Calculated properties

[r2SCAN+U] MnP2O7 (P21), T = 300 K: a-axis lattice thermal conductivity of a single 100 nm grain = 4.9 W/(m·K), intragranular κ_lat along the b axis (grain size 100 nm) = 2.9 W/(m·K), c-axis κph within one 100 nm crystallite = 3.6 W/(m·K)
[r2SCAN+rVV10] GaGeAsS (P3m1), T = 300 K: a-axis lattice thermal conductivity of a single 100 nm grain = 15 W/(m·K), intragranular κ_lat along the b axis (grain size 100 nm) = 15 W/(m·K), c-axis κph within one 100 nm crystallite = 0.99 W/(m·K)
[r²SCAN] YPdAs (Pnma), at 600 K (remark: metallic, and in good metals electrons carry most of the heat; the lattice part leaves out scattering by electrons, so may be too high): a-axis lattice thermal conductivity of a single 100 nm grain = 0.78 W/(m·K), intragranular κ_lat along the b axis (grain size 100 nm) = 1.1 W/(m·K), c-axis κph within one 100 nm crystallite = 0.79 W/(m·K)
[r²SCAN] Ba4Hf3TiO12 (Amm2), T = 600 K: a-axis lattice thermal conductivity of a single 100 nm grain = 2.2 W/(m·K), intragranular κ_lat along the b axis (grain size 100 nm) = 3.0 W/(m·K), c-axis κph within one 100 nm crystallite = 2.9 W/(m·K)
[r²SCAN] Nb3Si (I-4), T = 300 K (remark: metallic, and in good metals electrons carry most of the heat; the lattice part leaves out scattering by electrons, so may be too high): a-axis lattice thermal conductivity of a single 100 nm grain = 3.3 W/(m·K), intragranular κ_lat along the b axis (grain size 100 nm) = 3.3 W/(m·K), c-axis κph within one 100 nm crystallite = 5.1 W/(m·K)
[r²SCAN] Ca3(BO3)As (P63/mmc), T = 600 K: a-axis lattice thermal conductivity of a single 100 nm grain = 1.6 W/(m·K), intragranular κ_lat along the b axis (grain size 100 nm) = 1.6 W/(m·K), c-axis κph within one 100 nm crystallite = 1.3 W/(m·K)
[r2SCAN+U] Mg2ZnMnO4 (I-42m), T = 300 K: a-axis lattice thermal conductivity of a single 100 nm grain = 22 W/(m·K), intragranular κ_lat along the b axis (grain size 100 nm) = 22 W/(m·K), c-axis κph within one 100 nm crystallite = 14 W/(m·K)
[r2SCAN+rVV10] 6H-CdI2 (P-3m1), T = 300 K: a-axis lattice thermal conductivity of a single 100 nm grain = 1.1 W/(m·K), intragranular κ_lat along the b axis (grain size 100 nm) = 1.1 W/(m·K), c-axis κph within one 100 nm crystallite = 0.28 W/(m·K)
[r2SCAN+rVV10] As2SeS2 (P21/c), T = 300 K: a-axis lattice thermal conductivity of a single 100 nm grain = 0.62 W/(m·K), intragranular κ_lat along the b axis (grain size 100 nm) = 1.0 W/(m·K), c-axis κph within one 100 nm crystallite = 1.7 W/(m·K)
[r2SCAN+rVV10] SrInAlTe4 (P4/nbm), T = 300 K: a-axis lattice thermal conductivity of a single 100 nm grain = 1.0 W/(m·K), intragranular κ_lat along the b axis (grain size 100 nm) = 1.0 W/(m·K), c-axis κph within one 100 nm crystallite = 1.6 W/(m·K)
[r2SCAN+rVV10] W3MoTe6Se2 (P-6m2), at 300 K: a-axis lattice thermal conductivity of a single 100 nm grain = 14 W/(m·K), intragranular κ_lat along the b axis (grain size 100 nm) = 14 W/(m·K), c-axis κph within one 100 nm crystallite = 0.29 W/(m·K)
[r²SCAN] Cs2IrTe3O12 (C2/m), T = 600 K: a-axis lattice thermal conductivity of a single 100 nm grain = 1.4 W/(m·K), intragranular κ_lat along the b axis (grain size 100 nm) = 1.6 W/(m·K), c-axis κph within one 100 nm crystallite = 1.5 W/(m·K)
[r²SCAN] Cu2MgSiSe2S2 (C2), T = 600 K: a-axis lattice thermal conductivity of a single 100 nm grain = 1.3 W/(m·K), intragranular κ_lat along the b axis (grain size 100 nm) = 1.3 W/(m·K), c-axis κph within one 100 nm crystallite = 1.4 W/(m·K)
[r²SCAN] NaZnSiO3(OH) (P212121), T = 300 K: a-axis lattice thermal conductivity of a single 100 nm grain = 1.9 W/(m·K), intragranular κ_lat along the b axis (grain size 100 nm) = 1.5 W/(m·K), c-axis κph within one 100 nm crystallite = 1.6 W/(m·K)
[r²SCAN] CaSc2O4 (Pnma), T = 600 K: a-axis lattice thermal conductivity of a single 100 nm grain = 2.4 W/(m·K), intragranular κ_lat along the b axis (grain size 100 nm) = 5.0 W/(m·K), c-axis κph within one 100 nm crystallite = 2.5 W/(m·K)
[r²SCAN] Ag2ZnGeSe4 (I-4), T = 300 K: a-axis lattice thermal conductivity of a single 100 nm grain = 0.54 W/(m·K), intragranular κ_lat along the b axis (grain size 100 nm) = 0.54 W/(m·K), c-axis κph within one 100 nm crystallite = 0.46 W/(m·K)
[r²SCAN] BiGaSeO6 (P-31c), T = 600 K: a-axis lattice thermal conductivity of a single 100 nm grain = 2.6 W/(m·K), intragranular κ_lat along the b axis (grain size 100 nm) = 2.6 W/(m·K), c-axis κph within one 100 nm crystallite = 2.0 W/(m·K)
[r²SCAN] CaCuN (P42/mmc), T = 600 K: a-axis lattice thermal conductivity of a single 100 nm grain = 5.6 W/(m·K), intragranular κ_lat along the b axis (grain size 100 nm) = 5.6 W/(m·K), c-axis κph within one 100 nm crystallite = 2.1 W/(m·K)
[r²SCAN] CuTi2O2(PO4)2 (P21/c), T = 600 K: a-axis lattice thermal conductivity of a single 100 nm grain = 2.1 W/(m·K), intragranular κ_lat along the b axis (grain size 100 nm) = 2.2 W/(m·K), c-axis κph within one 100 nm crystallite = 1.9 W/(m·K)
[r²SCAN] MgZnGeO4 (P4122), T = 600 K: a-axis lattice thermal conductivity of a single 100 nm grain = 3.6 W/(m·K), intragranular κ_lat along the b axis (grain size 100 nm) = 3.6 W/(m·K), c-axis κph within one 100 nm crystallite = 3.9 W/(m·K)
[r2SCAN+U] Ruddlesden-Popper Sr3Fe2O6 (I4/mmm), T = 600 K: a-axis lattice thermal conductivity of a single 100 nm grain = 2.6 W/(m·K), intragranular κ_lat along the b axis (grain size 100 nm) = 2.6 W/(m·K), c-axis κph within one 100 nm crystallite = 1.8 W/(m·K)
[r2SCAN+rVV10] V3WSe8 (Cm), T = 600 K: a-axis lattice thermal conductivity of a single 100 nm grain = 0.61 W/(m·K), intragranular κ_lat along the b axis (grain size 100 nm) = 10 W/(m·K), c-axis κph within one 100 nm crystallite = 5.1 W/(m·K)
[r2SCAN+U] Ca2TaWO6 (P21/c), T = 600 K: a-axis lattice thermal conductivity of a single 100 nm grain = 2.8 W/(m·K), intragranular κ_lat along the b axis (grain size 100 nm) = 2.7 W/(m·K), c-axis κph within one 100 nm crystallite = 2.6 W/(m·K)
[r2SCAN+U] melilite-type Eu2MnSi2O7, T = 300 K: a-axis lattice thermal conductivity of a single 100 nm grain = 0.94 W/(m·K), intragranular κ_lat along the b axis (grain size 100 nm) = 0.94 W/(m·K), c-axis κph within one 100 nm crystallite = 0.77 W/(m·K)